| compound | symmetry | system | theory | remark | result |
|---|---|---|---|---|---|
| reaction of aqueous HF₂⁻ with Si(SiH₃)₃-Br (a cluster model of Si after halogen etching) that breaks the Si-Br bond | - | no explicit water beyond the model, etchant concentration 1 mol·L⁻¹, associative mechanism | ωB97M-V/SMD//B3LYP-D4 | this method missed its lab check; rough, as its top isn't a saddle; with so few waters the barrier may be far off | gas-phase electronic contribution to the activation free energy at 25 °C -113.2 kJ/mol; continuum solvation contribution to the Gibbs energy of activation at 25 °C 90.2 kJ/mol; contribution of the zero-point energy change to the free energy of activation at 25 °C 4.7 kJ/mol; thermal enthalpy contribution to the Gibbs free energy of activation at 25 °C 0.6 kJ/mol; ΔG‡ − ΔH‡ at 25 °C (entropic term, −TΔS‡) 38.6 kJ/mol |
| aqueous cleavage of the Si-O bond of Si(OH)2-O in the ring Si(OH)2O(Si(OH)2O) (a cluster model of strained SiO2) by H3PO4 | - | 3 additional explicit water molecules, 1 M etchant, associative mechanism | ωB97M-V/C-PCM//B3LYP-D4 | this method missed its lab check | free energy of intermediate 1 (adduct) at 25 °C with respect to the separated reactants -7.8 kJ/mol; Gibbs energy ΔG of the post-reactive complex relative to the reactants at infinite separation (25 °C) -81.7 kJ/mol |
| ZnInGaO₄ | R3m | Ir_{Zn} defect, ordered model, q = +3, n_def = 1×10²⁰ cm⁻³, without phonon-carrier scattering | r²SCAN + T-matrix and Boltzmann transport | this method missed its lab check on dopants that give free carriers; the defect's scattering is probably a little low; the real, disordered material conducts heat much less well | average rate of phonon scattering by defects at 0.5 THz from bond-stiffness changes alone 0.041 ns⁻¹; average rate of phonon scattering by defects at 1 THz from bond-stiffness changes alone 0.97 ns⁻¹; average rate of phonon scattering by defects at 1.5 THz from bond-stiffness changes alone 8.5 ns⁻¹; average rate of phonon scattering by defects at 2 THz from bond-stiffness changes alone 58 ns⁻¹; average rate of phonon scattering by defects at 3 THz from bond-stiffness changes alone 97 ns⁻¹; average rate of phonon scattering by defects at 4 THz from bond-stiffness changes alone 120 ns⁻¹ |
| gaseous AlHF | - | name: fluorohydridoaluminium | binary-encounter-Bethe (BEB) theory on G0W0 levels//ωB97X-D3(BJ) | this method missed its lab check | peak value of the total electron ionisation cross-section Q_ion 4.61 Å² |
| hydroxylated monoclinic HfO2(-111), with 2.3 terminal OH and 2.3 bridging OH per nm² | - | surface Hf atom (bonded to 6 O and H; 1.6 Å below the adsorbate-free surface's top heavy atom) beside the adsorbed product of the step O-SiH2(NHtBu)* + H2O → O-SiH2(OH)* + tBuNH2 (earlier: SiH2(NHtBu)2 binds at O-H and loses NHtBu as tBuNH2), coverage 0.76 per nm² | HSE06 ΔSCF on r²SCAN+rVV10 geometries | its lab check passed, but had no case like this; the product may have lower forms; less sure for a transition metal in a compound | EB(Hf 4f7/2) − EB(substrate Hf 4f7/2) 0.03 eV |
| non-crystalline In–Ga–Zn oxide with [In]:[Ga]:[Zn] = 1:2:1 | - | Ga atom (neighbours O at 1.78, 1.85, 1.86 and 2.10 Å; nearest metal Zn at 2.91 Å; 2.61 Å from the defect) at an O vacancy (charge +2; the missing O was bonded to 1 In, 1 Ga and 1 Zn; nearest metals In at 2.1 Å, Zn at 2.3 Å, Ga at 2.6 Å, Ga at 3.7 Å and Ga at 3.9 Å) | LAK on r²SCAN geometries | such values missed their lab check; a learned potential made the glass; the sign means little, as η is near 1 | C_Q(⁷¹Ga) 36.8 MHz; η (EFG) 0.96 |
| Zn/W(110), single adatom at a close-packed step | - | - | r²SCAN+rVV10 | this method missed its lab check on barriers; the slab's magnetism may be an artefact | activation energy for adatom hopping on the upper terrace 0.326 eV; diffusion barrier for hopping along the lower step edge 0.381 eV; step-down diffusion barrier via the hopping mechanism, relative to the upper-edge site 0.463 eV; EES (hopping), descent saddle relative to terrace saddle 0.194 eV |
| clean β-Si₃N₄(0001) slab | - | N atom (in C2H8NSi; bonded to 2 C and Si, and to Si of the surface) of reacted SiH3(NMe2) (split into C2H8NSi (on N and Si) and H (on Si)), coverage = 0.67/nm2 | HSE06 ΔSCF on r²SCAN+rVV10 geometries | not checked against measurements; the surface is metastable, as it has a lower form; other products may be lower | core-level N 1s binding-energy shift (relative to N bonded to 2 C and Si in gaseous SiH3(NMe2)) 1.91 eV |
| low quartz (SiO₂) | - | Hᵢ–Zr_{Si} complex, M_tot = 1 μ_B at q = 0, M_tot = 0 μ_B at q = -1, metastable state at q = 0 | DD-r²SCAN | one charge is never the lowest (negative U); one vibration describes it poorly; such barriers missed their lab check, and real ones can be far lower | Eb,n (classical, CC diagram, q = 0 before capture) 0.76 eV; nonradiative electron capture barrier in the Marcus approximation, charge state 0 before capture 0.35 eV; hole capture barrier from Marcus theory (initial charge state -1) 0.82 eV |
| free-standing SLG | - | one impact of a neutral 5 eV H atom, normal incidence, aim line 1.10 Å off one topmost C and 1.11 Å off a second topmost C, 0 K, frame of greatest force on the projectile | PBEsol on r²SCAN geometries | not checked against measurements; one trajectory, not a mean | PE vs. resting slab + distant projectile 3.01 eV |
| OsSi | Pm-3m | free-standing 0.81 nm diameter [100] nanowire, 12 atoms per repeat, as Os6Si6 | PBEsol on rescaled r²SCAN geometries | this method missed its lab check on elements' work functions | work function Φ 4.66 eV |
| NbB2 | P6/mmm | Ir migration by the interstitial mechanism | RPBE on r²SCAN geometries | not checked against measurements | in-plane migration barrier, (001) plane 4.20 eV; upper bound on the migration barrier for three-dimensional diffusion 4.44 eV; highest saddle-point energy along the Ir diffusion path relative to bulk Ir 10.40 eV; E_int − E_min, with E_int for the true interstitial and E_min for the lowest-energy form, on a host site 4.07 eV; diffusion barrier between interstitial sites, excluding paths that rest on a host atom's site 0.19 eV |